Calculated properties

With r²SCAN ΔSCF on r²SCAN+rVV10 geometries, we obtain for an N atom (in C6H16N2Zr; bonded to 2 C and Zr; accepting an H bond from O; one of 2 alike) of the adsorbed product of the step O-H* + O-Zr(NEtMe)3* → (O)2Zr(NEtMe)2* + HNEtMe (earlier: Zr(NEtMe)4 binds at O-H and loses NEtMe as HNEtMe) on hydroxylated hexagonal La2O3(0001), with 10.0 OH per nm² (coverage 0.83 per nm²) (remark: not checked against measurements; one of several forms of this termination; the surface is metastable, as it has a lower form; the product may have lower forms) an initial-state part of the N 1s shift (relative to N bonded to 2 C and Zr in gaseous Zr(NEtMe)4) of -1.19 eV.
Calculations on an In atom (bonded to 5 O; 2.55 Å from the defect) at interstitial H (charge +1; as a hydroxyl; nearest metals Zn at 2.4 Å, In at 2.5 Å, In at 2.6 Å, In at 2.7 Å and In at 3.0 Å) in amorphous In-Ga-Zn oxide (In:Ga:Zn = 5:1:6) with HSE06 on r²SCAN geometries (remark: such values missed their lab check, which had only other elements; a learned potential made the glass; the structure isn't a minimum in HSE06) yield a quadrupole coupling C_Q of ¹¹⁵In of -218 MHz.
With DLPNO-CCSD(T)/CBS//B3LYP-D4 plus ωB97M-V/SMD solvation, we obtain for Si-Si bond oxidation by H₂O₂ in water (silicon cluster model Si(SiH₃)(OH)₂-SiH₃) (multistep oxidation, 1 extra explicit water, 1 M etchant) (remark: this method missed its lab check; the change with temperature is unreliable) a log10 of the Eyring rate per bond in s⁻¹ (80 °C, 1 mol/L of etchant) of -5.8.
With r²SCAN with semicore states, we obtain for a Ga atom (bonded to 4 O at 1.84 to 1.89 Å) in amorphous Ga-Zn mixed oxide with a molar Ga-to-Zn ratio of 2:1 (quenched sample no. 6, free of defects) (remark: such values missed their lab check; a learned potential made the glass) a quadrupole coupling C_Q of ⁷¹Ga of -16.4 MHz.
Calculations on the recoil ejection of GaCl from the surface of amorphous InGaZnO₄ slab, bare before 7.7 HCl per nm² were added (kick along the outward normal to the group GaCl as a whole with ligands that it shared with its neighbours, which has 3 Ga-O, 1 Ga-Cl and 1 Cl-Zn bonds to the surface and whose Ga lies 4.11 Å below the highest atom, 1.16 nm² cell at 0 K, one trajectory after a recoil of 12.54 eV, the departing fragment being the kicked atoms with any ligands that hung on them, less any that have broken away) with r²SCAN molecular dynamics (remark: may be off, as the trajectory didn't conserve energy well; a learned potential made the glass) yield a rise of the departing fragment (at 380.26 fs) of 6.50 Å and a rise of the departing fragment (at 441.58 fs) of 7.00 Å.
Calculations on iPrOH adsorbed on fluorinated anatase TiO2(101), with 5.2 terminal F and 5.2 bridging F per nm² (coverage 0.86 per nm², intact) with rev-vdW-DF2//r²SCAN+rVV10 (remark: not checked against measurements) yield an adsorption energy (negative if bound) of -0.54 eV.
With r²SCAN+rVV10, we obtain for the reaction Zr-O-H* + Sn(NMe2)4 → Zr-O-Sn(NMe2)3* + HNMe2 (next cycle's ligand exchange; following O-H* + ZrCl4 → O-ZrCl3* + HCl and then O-ZrCl3* + H2O → O-ZrCl2(OH)* + HCl and then O-ZrCl2(OH)* + H2O → O-ZrCl(OH)2* + HCl and then O-ZrCl(OH)2* + H2O → O-Zr(OH)3* + HCl; the grafted Zr is bonded to one O and one OH of the surface) on α-cristobalite SiO₂(101) surface with 4.9 single silanol groups/nm² (simulation cell of area 1.63 nm²) (remark: charges from the smooth valence density) a Bader charge of the reacting O atom at the transition state of -1.27 e, a Bader charge of the reacting H atom at the transition state of 0.57 e, a Bader charge of the reacting Sn atom at the transition state of 2.17 e and a Bader charge of the reacting N atom at the transition state of -1.23 e.
With r²SCAN+rVV10 on rescaled r²SCAN geometries, we obtain for a N interstitial in titanium boride TiB₂ in P6/mmm, no. 191 (other low-energy N position, 2 B + 3 Ti coordination, distance to nearest ideal B site 1.61 Å) (remark: not checked against measurements) a relative energy (above r2SCAN's most stable site, which has N next to 2 B, host B displaced off the lattice sites; without zero-point energy) of 0.06 eV.
With LAK ΔSCF on r²SCAN geometries, we obtain for an O atom (neighbours Ga at 1.79 Å (which has 4 O), Ga at 1.95 Å (5 O), Zn at 1.97 Å (4 O)) in non-crystalline In–Ga–Zn oxide with [In]:[Ga]:[Zn] = 1:4:1 (quenched sample no. 6, free of defects) (remark: not checked against measurements; a learned potential made the glass) a core-level O 1s binding-energy shift (relative to its element's mean in the defect-free film) of -0.33 eV.
With r²SCAN-D4/SMD//B3LYP-D4, we obtain for the aqueous cleavage of the Hf-N bond of Hf(OH)3-NHHf(OH)3 (a cluster model of the oxidised surface of a nitride of Hf) by HF2⁻ (3 further explicit waters, etchant at 1 mol/L, a path on which the metal first binds the new group) (remark: this method missed its lab check; includes the metal's uptake of water; the metal may hold too few waters; forms with a further bridge, which can be much lower, were left out) a Gibbs energy of the first intermediate relative to the separated reactants (with the bond whole and a new group other than water on the metal, 25 °C) of -197.2 kJ/mol, a Gibbs energy of the second transition state relative to the separated reactants (Hf-F forms, 25 °C) of -171.2 kJ/mol, a Gibbs energy of the second intermediate relative to the separated reactants (with the bond whole and a new group other than water on the metal, 25 °C) of -236.6 kJ/mol and a Gibbs energy of the product complex relative to the separated reactants (25 °C) of -295.0 kJ/mol.
Calculations on vacancy-assisted Bi migration in titanium aluminum nitride TiAlN₂ in I4₁/amd, no. 141 (alloy with ordered site occupancy, diffusing atom at a N lattice site, forming a pair with a missing N atom) with optB86b-vdW on r²SCAN geometries (remark: not checked against measurements) yield a solute-vacancy binding energy (positive if they attract) of 1.12 eV.
With HSE06 at r²SCAN's lattice, we obtain for interstitial P in zinc-blende InP in F-43m (charge +1, Cs symmetry, local vibrational mode: the highest of 7 found about its light atoms) a harmonic wavenumber (64-site cell, one k-point) of 447 cm-1.
With r²SCAN-D4//ωB97X-D3(BJ), we obtain for the gas-phase ligand exchange BHBr₂ + BH₃ → 2 BH₂Br (remark: not checked against measurements) a reaction enthalpy at 298 K of -11.9 kJ/mol.
Calculations on a single Mn adatom on V(110) with transition-state theory on RPBE with PBEsol's prefactor (remark: the same calculation in r2SCAN+rVV10 missed its lab check on barriers; the program warned about an electronic state; functionals disagree on its spin; the slab's magnetism may be an artefact) yield a rate per path of hopping in the easiest direction (25 °C) of 1e+09 s⁻¹, a rate per path of hopping in the easiest direction (100 °C) of 4.9e+09 s⁻¹, a rate per path of hopping in the easiest direction (250 °C) of 2.9e+10 s⁻¹ and a rate per path of hopping in the easiest direction (400 °C) of 7.7e+10 s⁻¹.
With a mean-field microkinetic model on r²SCAN+rVV10//rev-vdW-DF2 (worse than guessing on published processes), we obtain for thermal ALD of CuAl2 on Al-terminated θ-CuAl2(001) from Cu(dmap)2, then AlH3(N(CH3)3) (doses: 10 Pa for 2 s then 100 Pa for 10 s, with 5 s purges, dmap: 1-dimethylamino-2-propoxide) (remark: this model missed its lab check; the precursor already loosens a ligand as it lands; the model has no sink for the precursor's carbon, so any that stays limits growth; some by-products' volatility is assumed; saturation is unsure, as dense layers rebuild the surface; the cycles deposit an excess of the co-reactant's metal, off the film's composition, with solid Al2O3 favoured; the co-reactant alone keeps depositing its own metal) a net Cu growth per cycle (200 °C) of 1.3 atoms/nm² and a net Cu growth per cycle (300 °C) of 0.36 atoms/nm².
Calculations on dissociation of adsorbed cyclo[CH(CH₃)CH₂CH₂CH₂CH₂] into cyclo[C(CH₃)CH₂CH₂CH₂CH₂]* and H* on Rh(100) with rev-vdW-DF2 yield a C-H distance in the transition state (breaking bond) of 1.51 Å, a magnitude of the transition state's imaginary frequency (rigid slab) of 807 cm-1, a net Bader charge on the adsorbate in the transition state of 0.02 e and a zero-point correction to the forward barrier of -0.16 eV.